At the optB88-vdW level, Bi (#129) (pressurized to 2 GPa) (remark: doubtful) shows an average v$_F$ of 13.21 10⁵ m/s.
According to DFT (LDA), SnGe (#166) (remark: doubtful) has an average v$_F$ of 7.239 10⁵ m/s.